Simulation summary

crystal; space group; case; method; remark; result
W₃MoGeSi₇; Pm; -; DFT (PBEsol); -; density of states within about 0.4 eV of the Fermi level 0.138 states/eV per atom
HfZr₃N₄; P-3m1; Ti_Zr (site 1 of 3), 16.7% Ti; AM05; -; density of states within about 0.4 eV of the Fermi level 0.274 states/eV per atom
Hf₃TiN₄; Pm-3m; Zr_Ti, 1 in 4; SCAN; -; density of states within about 0.4 eV of the Fermi level 0.326 states/eV per atom
GaAl; Pm; Vac_Ga[0] (next to 9 Al and 3 Ga), 32-atom cell; DFT (PBEsol); -; density of states within about 0.4 eV of the Fermi level 0.375 states/eV per atom
Fe2P-type Pt₂Ge; -; -; DFT (r2SCAN); -; density of states within about 0.4 eV of the Fermi level 0.209 states/eV per atom
InGaSe₃; -; free-standing 2D crystal; DFT (LDA); -; density of states within about 0.4 eV of the Fermi level 0.057 states/eV per atom
TaNbCN; Pmm2; P_N (next to 2 Nb and 4 Ta), 12.5% P; DFT (PBEsol); -; density of states within about 0.4 eV of the Fermi level 0.359 states/eV per atom
HfRuP; P31m; As_P (next to 6 Hf and 3 Ru), 1 in 9; AM05; -; density of states within about 0.4 eV of the Fermi level 0.501 states/eV per atom
V₅B₂Si; Fmmm; Hf_V (3-fold site), 1 in 20; r²SCAN+SOC; -; density of states within about 0.4 eV of the Fermi level 0.442 states/eV per atom
NiGaS2BrCl; -; sheet; DFT (PBEsol); -; "density of states within about 0.4 eV of the Fermi level 0.401 states/eV per atom; largest spin moment on one atom 0.043 μB; energy of mixing from NiGaS2Br2 and NiGaS2Cl2 as such sheets -1.309 meV/atom"
Ti₃Cr₂N₅; R-3m; C_N (next to 6 Ti), 20% C; vdW-DF2; not the ground state; "density of states within about 0.4 eV of the Fermi level 0.380 states/eV per atom; spin polarisation near the Fermi level 11.15 %; net spin moment of the cell 5.072 μB; largest spin moment on one atom 2.531 μB"
NbMoN₂; P-6m2; Hᵢ[0], 36-atom cell; r²SCAN+rVV10; -; density of states within about 0.4 eV of the Fermi level 0.429 states/eV per atom
HfMoN₂; P-6m2; -; DFT (LDA); -; density of states within about 0.4 eV of the Fermi level 0.281 states/eV per atom
RuIrO₄; Cmmm; under -1.5% of biaxial strain in the (100) plane ({110} on the underlying tetragonal axes); SCAN; -; density of states within about 0.4 eV of the Fermi level 0.444 states/eV per atom
Ti₂Se₃Te; P3m1; As_Se (site 3 of 3), 1 in 12; rev-vdW-DF2; -; density of states within about 0.4 eV of the Fermi level 0.638 states/eV per atom
Hf2Ta3C5; R-3m; -; r²SCAN+SOC; -; density of states within about 0.4 eV of the Fermi level 0.249 states/eV per atom